Simulation summary

At the harmonic transition-state theory on RPBE//rev-vdW-DF2 level, TiF2* dissociation into TiF* and F* on the Si-terminated C49-TiSi2(021) surface (a < c < b) shows a log10 of the backward rate constant in s⁻¹ (300 °C, per site at unit coverages) of 9.0.